Task: estimate the r2SCAN+rVV10 result for KBa2Ge3SbSe [Fmm2].
Answer: atomic volume 31.8 Å³ per atom

Q: What does r²SCAN give for the Nb3Rh(110) surface [P4/mmm]?
A: The surface formation energy is 2.56 J m⁻².

Task: estimate the r²SCAN result for Sc2Ga4O9 [P-3c1].
Answer: atomic volume 10.6 Å³ per atom

Task: estimate the HSE06 result for CaBi2O6 [P-31m].
Answer: total magnetic moment per atom 0.00 Bohr magnetons per atom